First-principles data

vacuum-separated Hf₀.₅Zr₀.₅O₂ (111) slab containing 5 cation layers and constructed from the monoclinic structure (space group P21/c), Hf/Zr in alternate layers, double-sided adsorption, 3 H₂O per side, cell area 49 Å² by r²SCAN+rVV10 (remark: not checked against measurements; sensitive to the arrangement of H) → cation Bader charge averaged over cation layer 1 (layer 1 at the face with the higher vacuum level) 2.67 e, cation Bader charge averaged over cation layer 2 (layer 1 at the face with the higher vacuum level) 2.66 e, cation Bader charge averaged over cation layer 3 (layer 1 at the face with the higher vacuum level) 2.66 e, cation Bader charge averaged over cation layer 4 (layer 1 at the face with the higher vacuum level) 2.67 e, cation Bader charge averaged over cation layer 5 (layer 1 at the face with the higher vacuum level) 2.67 e